When WTi2VC4 in R-3m is calculated with DFT (r2SCAN), the density of states within about 0.4 eV of the Fermi energy is 0.358 states/eV per atom.
We ran DFT-PBEsol on the Nb4AlGeC2(11-20) surface in P-6m2, #187 (7.9 Å thick film) and found that its work function Φ is 3.85 eV.
When U2Sb2BiAs in P-4m2, #115 is calculated with mBEEF (remark: doubtful: the cells may be in different spin or electronic states, so their differences needn't come from the stated change), the density of states within about 0.4 eV of the Fermi energy is 1.341 states/eV per atom, the spin polarisation near the Fermi level is 67.13 % and the largest local magnetic moment (spin contribution) is 1.986 μ_B.
When Hf4RhCu in P4/mmm is calculated with HSEsol, the density of states within about 0.4 eV of the Fermi energy is 0.494 states/eV per atom.